Fe4Co3Pd [I4/mmm] was studied in DFT-PBEsol (remark: without LO-TO splitting), where its highest Γ-point phonon frequency equals 297 cm-1.
Co3Pt2Al [P4/mmm] was studied in DFT-PBEsol (remark: without LO-TO splitting), where its highest Γ-point phonon frequency equals 328 cm-1.
Tl2HgBr4 [C2/m] was studied in PET-MAD-S 1.6 (machine-learned potential) (remark: without LO-TO splitting), where its highest Γ-point phonon frequency equals 200 cm-1.
Tl2ZnSnSe4 [I-42m] was studied in DFT-PBEsol (remark: without LO-TO splitting), where its highest Γ-point phonon frequency equals 243 cm-1.
Within PET-MAD-S 1.6 (machine-learned potential), ScTi2Zn6 [P6/mmm] (remark: without LO-TO splitting) is found to have a highest Γ-point phonon frequency of 254 cm-1.
Pt5Cu [C2/m] was studied in DFT-PBEsol (remark: without LO-TO splitting), where its highest Γ-point phonon frequency equals 209 cm-1.
Within DFT-PBEsol, TiCoNiZn [I-4m2] (remark: without LO-TO splitting) is found to have a highest Γ-point phonon frequency of 289 cm-1.
Ni7Al [I4/mmm] was studied in PET-OMat-S (machine-learned potential) (remark: without LO-TO splitting), where its highest Γ-point phonon frequency equals 331 cm-1.
Fe3As [Pm-3m] was studied in DFT-PBEsol (remark: without LO-TO splitting), where its highest Γ-point phonon frequency equals 260 cm-1.
Within PET-MAD-S 1.6 (machine-learned potential), Cd4ZnS4Se [R3m] (remark: without LO-TO splitting) is found to have a highest Γ-point phonon frequency of 319 cm-1.
Within DFT-PBEsol, Y5CuIn4 [P4/mmm] (remark: without LO-TO splitting) is found to have a highest Γ-point phonon frequency of 155 cm-1.
Within MACE-MPA-0 (machine-learned potential), half-Heusler TiIrAs [F-43m] (remark: without LO-TO splitting) is found to have a highest Γ-point phonon frequency of 227 cm-1.
HfPt2Au [P4/mmm] was studied in DFT-PBEsol (remark: without LO-TO splitting), where its highest Γ-point phonon frequency equals 162 cm-1.
Al4HfZr2C6 [R-3m] was studied in PET-OMAD-S (machine-learned potential) (remark: without LO-TO splitting), where its highest Γ-point phonon frequency equals 774 cm-1.
Within DFT-PBEsol, Ba3MoO6 [C2/m] (remark: without LO-TO splitting) is found to have a highest Γ-point phonon frequency of 747 cm-1.
Y3Sc2InN6 [Cmmm] was studied in SevenNet-0 (machine-learned potential) (remark: without LO-TO splitting), where its highest Γ-point phonon frequency equals 536 cm-1.
Within DFT-PBEsol, Zr2Ta2MoC5 [Imm2] (remark: without LO-TO splitting) is found to have a highest Γ-point phonon frequency of 657 cm-1.
Co6PdNi [P3m1] was studied in EAM (force field) (remark: without LO-TO splitting), where its highest Γ-point phonon frequency equals 313 cm-1.
B2NP [Pmc2_1] was studied in DFT-PBEsol (remark: without LO-TO splitting), where its highest Γ-point phonon frequency equals 956 cm-1.
VPd2NiGe2 [P-4m2] was studied in MACE-MPA-0 (machine-learned potential) (remark: without LO-TO splitting), where its highest Γ-point phonon frequency equals 260 cm-1.
HfTaSi [I4/mmm] was studied in MACE-MPA-0 (machine-learned potential) (remark: without LO-TO splitting), where its highest Γ-point phonon frequency equals 343 cm-1.
Within DFT-PBEsol, LaY4Al5 [P4/mmm] (remark: without LO-TO splitting) is found to have a highest Γ-point phonon frequency of 236 cm-1.
Al2AsSb [Pmc2_1] was studied in optB88-vdW (remark: without LO-TO splitting), where its highest Γ-point phonon frequency equals 339 cm-1.
Within SevenNet-l3i5 (machine-learned potential), Cs2TeO2F4 [C2/m] (remark: without LO-TO splitting) is found to have a highest Γ-point phonon frequency of 789 cm-1.